Simulation summary

Calculations on BiLu2O2 (I4/mmm, no. 139) with r2SCAN+D3(BJ)-ATM yield a volume of 18.8 Å3/atom.